Calculated properties

GGA-PBEsol gives Zr4CrS4 [I4/m] a D(E) averaged from about 0.2 eV below to about 0.2 eV above E$_F$ of 0.478 states/eV per atom.